Simulation summary

With RPBE, we obtain for a single Ti adatom on Al(111) with both in-plane lattice constants reduced by 1.5% (remark: not checked against measurements) a lowest hopping diffusion barrier of 0.124 eV.
Calculations on a lone H adatom on bare wurtzite ZnO(10-10) with HSE06//r2SCAN+rVV10 (remark: the same calculation in r2SCAN+rVV10 missed its lab check on barriers; the program warned about an electronic state) yield a lowest hopping diffusion barrier of 1.136 eV and an E_a for hopping along the second-fastest diffusion direction of 1.732 eV.
With r2SCAN+rVV10, we obtain for a single Co adatom on Cu(111) with Ag in a quarter of its top layer (remark: not checked against measurements; the added element's arrangement is assumed) a lowest hopping diffusion barrier of 0.460 eV.
Calculations on a single Cl adatom on 1L-MoTe2 with HSE06//r2SCAN+rVV10 (remark: the same calculation in r2SCAN+rVV10 missed its lab check on barriers) yield a lowest hopping diffusion barrier of 0.209 eV.